Calculated properties

| Crystal | Space group | Case | Functional | Remark | Electron affinity [eV] | experiment |
|---|---|---|---|---|---|---|
| tetragonal silicon disulfide(110) surface | I-42d | t_film = 11.4 Å | PBE | - | 4.30 | - |
| ordered Sn0.5Si0.5O2(010) surface | P2_12_12 | t_film = 4.9 Å | PBEsol | - | 5.18 | - |
| WSSe | P-3m1 | isolated sheet, layer number N = 1 | HSEsol | doubtful | 3.88 | - |
| stishovite (silica) | P4_2/mnm | (110) slab, t_film = 8.9 Å | PBE | - | 4.21 | SiO2 (amorphous): electron affinity 0.9 eV (300 K, approximate) |
| ZrSSe | C2/m | sheet, 1 layer | LAK | - | 5.19 | - |
| baddeleyite-type hafnium oxide(001) surface | - | t_film = 5.3 Å | r2SCAN | - | 2.61 | HfO2 (phase not stated): electron affinity 2.5 eV |
| In5GaAs6 | Cm | (010) surface, 19.5 Å film | r2SCAN | - | 4.49 | - |
| Cs3BrI2(110) surface | P4/mmm | t_film = 9.4 Å | PBEsol | - | 1.49 | - |